Simulation summary

K3Cu2Br7 (space group I4/mmm)
functional: DFT-HSE06
computed band gap: 0.0 eV

Y8Ga3Se4S (space group R-3m)
functional: DFT-r2SCAN
states at the Fermi level: 0.29 per eV per atom